| compound | space group | case | method | remark | result |
|---|---|---|---|---|---|
| MnP-type palladium monogermanide | - | - | DFT-LDA | - | density of states within about 0.4 eV of the Fermi energy 0.295 states/eV per atom |
| rhombohedral SiGe | R-3m | (0001)-oriented surface, 19.2 Å thick hydrogen-passivated film | DFT-LDA | doubtful: it includes the strain energy of another functional's geometry | surface energy referenced to the bulk and molecular H2 0.261 J/m2 |
| hexagonal TiSi2C3 | P6_3mc | - | GGA-PBE | doubtful | ε(0) 16.6 |
| Hf4ZnSi | I422 | (100) surface, 6.6 Å film | GGA-PBE | - | density of states within about 0.2 eV of the Fermi energy 1.061 states/eV per atom |
| hexagonal Ta2CSe | P-6m2 | (11-20)-oriented surface, d_slab = 6.4 Å | GGA-PBE | - | specific surface energy 1.55 J/m2 |
| trigonal In2NP | P3m1 | (11-20)-oriented surface, d_slab = 3.9 Å | PET-MAD-S 1.6 (machine-learned potential) | - | specific surface energy 0.48 J/m2 |
| In3AlN4 | R3m | Sc substituting for In (site 1 of 3), 1 in 12 | GGA-PBE | - | unit-cell edge length a 3.442 Å; lattice constant c 34.12 Å; mean distance between the dopant and its 4 nearest neighbours 2.094 Å; change in cell volume per atom -0.623 % |
| tetragonal Sn2Cu2AuPd | I4mm | - | GGA-PBE | - | formation enthalpy -0.18 eV atom⁻¹ |
| MgCd3O4 | P3m1 | - | AM05 | - | V/N 15.4 A^3/atom |
| Ge5SSeTe3 | Cm | (010) surface, 6.2 Å film | SevenNet-l3i5 (machine-learned potential) | - | specific surface energy 0.30 J/m2 |
| face-centered tetragonal indium | - | (001)-oriented surface, d_slab = 13.6 Å | PBE+D3(BJ)+SOC | - | density of states within about 0.2 eV of the Fermi energy 0.424 states/eV per atom |
| monoclinic AlYSc2Si4O14 | C2 | - | WC | doubtful: it includes the strain energy of another functional's geometry | mixing enthalpy with respect to C2 ScYSi2O7 and C2 ScAlSi2O7 23.14 meV atom⁻¹ |
| Pt2Al3 | - | (10-10) film, about 11 Å thick, with Ti for the outermost Al | GGA-PBE | - | work function Φ 4.07 eV |
| monoclinic TaNO | C2/m | (001)-oriented surface, d_slab = 12.8 Å | GGA-PBE | doubtful: it includes the strain energy of another functional's geometry | specific surface energy 1.09 J/m2 |
| Zn5CdS6 | P31m | - | PBE0 | doubtful: it includes the strain energy of another functional's geometry | mixing enthalpy with respect to P63mc CdS and P63mc ZnS 6.461 meV atom⁻¹ |
| PdTa2S3Se3 | Cm | neutral S vacancy (site 3 of 3), 27-atom cell | r2SCAN+D3(BJ) | - | density of states within about 0.4 eV of the Fermi energy 0.169 states/eV per atom |